Computed values

* 1T'-WTe2 in #11, ultrathin sheet, 3L: r²SCAN+D3(BJ) near-Fermi-level density of states (DOS, window half-width ≈ 0.2 eV) 0.154 states/eV per atom
* Ag2GeO3 in #36: DFT-PBEsol atomic volume 14 Å³/atom
* CoPt in #129, (001) slab, film thickness 14.4 Å: DFT-HSE06 (remark: doubtful: the cells may be in different spin or electronic states, so their differences needn't come from the stated change) near-Fermi-level density of states (DOS, window half-width ≈ 0.2 eV) 0.366 states/eV per atom, spin polarization ratio near the Fermi energy -29.98 %, largest local magnetic moment (spin contribution) 2.284 μ_B
* Ca4CuAg3Te4F4 in #121: LAK (remark: doubtful) hole effective mass (harmonic mean over directions) 0.565 m_e
* ZrS in P4/nmm, (100) surface, 12.5 Å film: PET-OMAD-S (machine-learned potential) surface formation energy 1.4 J m-2
* Pt4S2Se3Te3, Bi atom occupying a Te lattice site (site 1 of 3) in a sheet, substitution level 1/6: rVV10 (remark: doubtful) WF 4.7 eV
* AuCu2In in I-4m2, neutral Au vacancy, 36-atom cell, from the pure elements: DFT-HSE06 (remark: doubtful: it includes the strain energy of another functional's geometry) E_form 1.1 eV
* Re2SSe3 in #2: MS-B86bl computed widest band gap in the vicinity of the Fermi level 1.150 eV, computed E_LUMO − E_HOMO 1.150 eV
* LiSrMgSiN3 in #12: DFT-HSE06 electron band mass 0.40 m_e
* Ca2Zn3Ge in #26, (110) slab, film thickness 3.8 Å: DFT-HSE06 WF 4.2 eV
* La5PAs4 in Immm, (100) surface, 6.5 Å film: DFT-PBEsol average nearest-neighbor distance ⟨d_NN⟩ 2.969 Å, distance between the top and bottom atomic planes of the slab 4.261 Å, smallest interatomic separation 2.899 Å
* AgBC4N4 in #215, Ir atom occupying an Ag lattice site, substitution level 1/4: DFT-HSE06 computed widest band gap in the vicinity of the Fermi level 3.908 eV, computed E_LUMO − E_HOMO 3.908 eV
* Lu2ZrO5, (001) film, about 11 Å thick (on the ordered crystal's own axes), with Y for the outermost Lu: HSE12s+SOC computed smallest valence-to-conduction band gap at the same k-point 4.727 eV
* Y3RhGa3Sn2 in #189, (10-10) slab, film thickness 6.2 Å: PET-MAD-S 1.6 (machine-learned potential) surface formation energy 1.1 J m-2
* MgHg3Se2Te2 in #25, Ga atom occupying a Hg lattice site (next to 2 Se and 2 Te), substitution level 1/12: DFT-r2SCAN computed E_LUMO − E_HOMO 0.000 eV
* Ga8P5As3 in #1, Ge atom occupying an As lattice site (site 3 of 3), substitution level 1/6: r²SCAN+D3(BJ)-ATM computed widest band gap in the vicinity of the Fermi level 1.206 eV, computed E_LUMO − E_HOMO 0.000 eV
* ThSb in Pm-3m, (110) surface, 10.8 Å film: v2-sregTM WF 3.6 eV
* Pd3InSn2 in #12, Cd atom occupying an In lattice site, substitution level 1/6: OFR2 near-Fermi-level density of states (DOS, window half-width ≈ 0.4 eV) 0.443 states/eV per atom
* Ba2ZnGa3Al4 in C222, Cd substituting for Ga (5-fold site), 1 in 9: HSEsol near-Fermi-level density of states (DOS, window half-width ≈ 0.4 eV) 0.272 states/eV per atom
* CsMgInAs2 in #12, neutral As monovacancy (3-fold site), 30-atom cell, chemical potentials of the pure elements: DFT (LDA) (remark: doubtful: it includes the strain energy of another functional's geometry) E_form 1.6 eV
* RbNiBr3 in #194: r²SCAN+rVV10 (remark: not the ground state) heat of formation -1.4 eV/atom
* Cu2Ge3O8 in #12, (100) slab, film thickness 9.6 Å: r²SCAN+D3(BJ)-ATM (remark: not the ground state) surface formation energy 0.8 J m-2
* La2Ni3 in Cmce, (110) surface, 4.4 Å film: DFT-PBEsol surface formation energy 1.0 J m-2
* BaV2F6 in #162, (10-11) slab, film thickness 14.3 Å: DFT-r2SCAN (remark: not the ground state) surface formation energy 0.6 J m-2
* Sc2V2GeSi in P4mm, As substituting for Ge, 1 in 4: DFT-r2SCAN lattice parameter a 3.733 Å, c-axis length 7.205 Å, ⟨d_NN⟩ (dopant site, 9-fold coordination) 2.701 Å, volumetric strain based on volume per atom -0.334 %
* Sc6ZnAl5 in Cmmm: r²SCAN+D3(BJ) near-Fermi-level density of states (DOS, window half-width ≈ 0.4 eV) 0.449 states/eV per atom
* Cd3Zn2SeTe4 in #44: Stillinger-Weber (force field) (remark: without LO-TO splitting) highest-frequency Γ mode without LO–TO splitting 287 cm-1
* Ti4IrRh in #123, neutral Rh-on-Ir antisite, 24-atom simulation cell: vdW-DF-cx near-Fermi-level density of states (DOS, window half-width ≈ 0.4 eV) 0.617 states/eV per atom
* Sc10Ge4N3 in #139: DFT-HSE06 near-Fermi-level density of states (DOS, window half-width ≈ 0.4 eV) 0.495 states/eV per atom
* Rb2LiLuCl6 in #225, O atom occupying a Cl lattice site, substitution level 1/24: DFT-r2SCAN net spin magnetic moment per cell 1 μ_B, largest local magnetic moment (spin contribution) 0.814 μ_B
* Y2Sb in #62, (110) slab, film thickness 7.6 Å: DFT-PBEsol near-Fermi-level density of states (DOS, window half-width ≈ 0.2 eV) 1.404 states/eV per atom
* TaMo3S4Se4, N atom occupying a S lattice site (site 2 of 4) in a sheet, substitution level 1/12: vdW-DF-C09 (remark: doubtful: it includes the strain energy of another functional's geometry) substitution energy 1.2 eV